DFT results

formula & symmetry & method & remark & result \\
\hline
trisodium arsenide & Pm$\bar{3}$m & WC & doubtful: the gap is so narrow that the bands may be inverted & directional harmonic mean hole mass ⟨1/m$_h$*⟩⁻¹ 1.275 m₀ \\
CsGaAsH & P3m1 & PBEsol & doubtful: two programs disagree under PBEsol & directional harmonic mean hole mass ⟨1/m$_h$*⟩⁻¹ 0.748 m₀ \\
MgZn$_3$O$_2$S$_2$ & Pmm2 & HISS & - & directional harmonic mean hole mass ⟨1/m$_h$*⟩⁻¹ 0.577 m₀; largest normal-mode wavenumber at the simulation cell's Brillouin-zone center 580.8 cm^-1 \\
ordered BaS$_{0.25}$Se$_{0.75}$ & P4/mmm & PBEsol & - & directional harmonic mean hole mass ⟨1/m$_h$*⟩⁻¹ 0.487 m₀; Voigt–Reuss–Hill shear modulus 23.48 GPa; Hill-averaged Young's modulus 59.29 GPa; stiffness matrix element C11 71.03 GPa; stiffness matrix element C12 39.06 GPa \\